Calculated properties

| Compound | Functional | Remark | Ead at the lower side of the step edge (isolated-atom reference, negative = stable) [eV] |
|---|---|---|---|
| single gold adatom at an A-type step, with its square microfacet, on Pt(111) | r2SCAN+rVV10 | this method missed its lab check on metal adatoms; the slab's magnetism may be an artefact | -4.021 |